Within HSE, MgTa2O4 in Pnnm is found to have a calculated band gap of 2.4 eV.